Calculated properties

- fluorine adatom on the clean RuO<sub>2</sub> (110) surface, coverage of 0.85 nm⁻²: RPBE (remark: the slab's magnetism is unchecked) shortest bond from adsorbate F to surface Ru 1.91 Å
- atomic F adsorbed on Ru(0001), with a quarter layer of O in hcp hollows (2×2), coverage of 0.99 nm⁻²: rev-vdW-DF2 shortest bond from adsorbate F to surface Ru 1.93 Å
- SiMe3F adsorbed on bare RuAl(110), adsorbed without dissociation, 1.00/nm²: r2SCAN+rVV10 (remark: at best metastable, as a reacted form is lower in r2SCAN+rVV10) shortest bond from adsorbate F to surface Ru 2.45 Å, largest change in Si-F bond length on adsorption 0.025 Å, largest change in C-H bond length on adsorption 0.021 Å